[r²SCAN on r²SCAN+rVV10 geometries] hydroxylated α-Al2O3(0001), with 15.3 bridging OH per nm², surface O atom (bonded to H and 2 Al, and to Ru of the adsorbate; donating 2 H bonds to O; level with the adsorbate-free surface's top heavy atom; one of 2 alike) beside the adsorbed product of the step O-H* + Ru(EtCp)2 → O-Ru(EtCp)* + EtCpH, coverage 0.73 per nm² (remark: the product may have lower forms): Bader charge of O (ground state) = -1.46 e, Bader charge of O (with the core hole, counting its charge) = -0.93 e
[LAK on r²SCAN geometries] amorphous gallium zinc oxide with an atomic Ga:Zn ratio of 5:1, O atom (bonded to 3 Ga; 2.83 Å from the defect) at an O vacancy (charge 0; the missing O was bonded to 3 Ga; nearest metals Ga at 1.6 Å, Ga at 1.6 Å, Ga at 2.3 Å, Ga at 3.3 Å and Ga at 3.7 Å) (remark: such values missed their lab check; a learned potential made the glass): quadrupole coupling C_Q of ¹⁷O = 5.19 MHz
[HSE] wurtzite aluminum nitride, Li–H defect pair (Li_Al–H_i), in its lowest form at each charge (remark: not checked against measurements): relaxation volume (charge -1, Fermi level at the valence band top) = 5.4 Å³, relaxation volume (charge -1, Fermi level at the conduction band bottom) = -1.6 Å³, slope of the formation energy with tensile biaxial strain in the (001) plane (charge -1, Fermi level at the valence band top) = -203 meV/%, slope of the formation energy with tensile strain under uniaxial stress along [100] (charge -1, Fermi level at the valence band top) = -72 meV/%
[ωB97M-V//ωB97X-D3(BJ)] gas-phase dissociation WPhF5 → WPhF4 + F (remark: not checked against measurements): bond dissociation energy at 0 K = 3.98 eV